Calculated properties

Task: estimate the HSE06+BSE result for 2H delafossite silver aluminate (under uniaxial strain of +3% in the [0001] direction, other dimensions fixed).
Answer: refractive index at 589 nm with excitons 2.513

Q: What does HSE06+BSE give for hexagonal LuRbO₂ (No. 194)?
A: The refractive index at 589 nm with excitons is 1.953.

Task: estimate the HSE06+BSE result for c-boron nitride (+1.6% (110) biaxial strain).
Answer: refractive index at 589 nm with excitons 2.255
Measurements on unstrained BN (zincblende, F-43m) find a refractive index of 2.117 (visible range).

Q: What does HSE06+BSE give for tetragonal ZnBeTe₂ (No. 115)?
A: The refractive index at 589 nm with excitons is 3.156.